DFT results

[r²SCAN+rVV10] Te4As3PI4 in P3m1 (remark: doubtful: it includes the strain energy of another functional's geometry): E_f = -0.21 eV per atom
[SevenNet-0+D3(BJ) (machine-learned potential)] AsTaO4 in Cmc21: E_f = -2.12 eV per atom
[LDA] Al2Se2Te in I41md (remark: doubtful: it includes the strain energy of another functional's geometry): E_f = -0.67 eV per atom
[PBEsol] Ti2Pt2S6TeSe in Cm (remark: doubtful: it includes the strain energy of another functional's geometry): E_f = -0.86 eV per atom
[MS2] VNi in P4/mmm: E_f = -0.20 eV per atom
[optB86b-vdW] K2BaMoWO8 in R3m (remark: doubtful: it includes the strain energy of another functional's geometry): E_f = -2.54 eV per atom
[MACE-MPA-0 (machine-learned potential)] MgY3N in Pm-3m: E_f = -0.74 eV per atom
[BLYP] V3PtB4 in Pmmm (remark: doubtful: it includes the strain energy of another functional's geometry): E_f = -0.60 eV per atom